Simulation summary

| formula | system | theory | remark | result |
|---|---|---|---|---|
| gaseous Se(OMe)2 | name: dimethoxoselenium | ωB97X-D3(BJ) | - | q_Hirshfeld(Se) 0.23 e; net Hirshfeld charge per methoxo group -0.12 e |
| hexagonal lanthanum oxide | La-site Cr (Cr(La)) | DD-RSH-CAM | this method missed its lab check on levels | E_ZPL (electron capture, initial charge +1) 3.36 eV; Franck–Condon relaxation energy on electron trapping by the +1 charge state 1.83 eV; ⟨ħω⟩ (e⁻ capture, initial q = +1) 85 meV; lower bound to the Huang-Rhys S factor for electron capture at a centre in charge state +1 21.6; classical activation energy for non-radiative electron capture by a centre of charge +1 0.32 eV; emission maximum assuming radiative electron capture by a center of charge +1 1.53 eV |
| β-Si3N4(0001) functionalized with NH2 at 6.0/nm² and NH at 6.0/nm² | band of the antisymmetric N-H stretch of weakly hydrogen-bonded NH2 bonded to Si (one mode per cell) at the reacting site after the step N-H* + SiMe3Cl → N-SiMe3* + HCl, in-plane cell area of 1.5 nm² | rev-vdW-DF2 | such values missed their lab check in r2SCAN+rVV10; the product may have lower forms | harmonic wavenumber 3510 cm^-1 |
| clean Cu(111) | reaction MoCl5 → MoCl4* + Cl* at a full inhibitor layer of acetic acid (bound by AcOH → C2H3O2* + ½ H2; 6.7 per nm²), A = 1.48 nm² per cell | r2SCAN+rVV10 | the inhibitors move aside, over an unknown barrier | TS bond length of the reacting Mo–Cl pair 2.64 angstrom; TS bond length of the reacting Cl–Cu pair 2.83 angstrom |